Within r2SCAN with HSE06 band edges, the N-terminated diamond(001)/Mo interface (remark: this method failed its lab check) is found to have an electron barrier of 3.34 eV and a hole barrier of 1.96 eV.
Within r2SCAN+rVV10, Fm-3m NdTe(100) on P63/mmc Ho(10-11) is found to have a work of separation of 1.53 J/m², a shortest distance across of 3.03 Å and a contact potential of -0.16 eV.
Within r2SCAN+rVV10, rhombohedral Pd<sub>20</sub>Te<sub>7</sub>(10-11) on top of orthorhombic Ta<sub>3</sub>N<sub>5</sub>(001) is found to have a shortest distance across of 2.11 Å and an interface dipole of 0.91 eV.
I4/mmm TiAl3(112) on Im-3m Mo(110) was studied in r2SCAN+rVV10, where its work of separation equals 4.69 J/m², its shortest distance across equals 2.64 Å and its contact potential equals -0.50 eV.
amorphous Hf0.7La0.3O1.59N0.18 on 4H-SiC was studied in DFT (r2SCAN) (remark: a learned potential made the glass), where its insulator density equals 8.121 g/cm³ and its insulator's optical permittivity equals 4.335.
Within r2SCAN+rVV10, tetragonal CuMnAs(100) on top of trigonal CaMg<sub>2</sub>As<sub>2</sub>(0001) is found to have a shortest distance across of 2.52 Å and an interface dipole of 1.29 eV.
Within r2SCAN+rVV10, TaN(10-10) [P-62m] on top of rhombohedral B(10-11) (remark: this method failed a lab check: work of separation) is found to have a work of separation of 4.69 J/m².
bcc Ta(110) on top of monoclinic CaGa<sub>4</sub>O<sub>7</sub>(100) was studied in r2SCAN+rVV10 (remark: this method failed a lab check: work of separation), where its work of separation equals 2.83 J/m².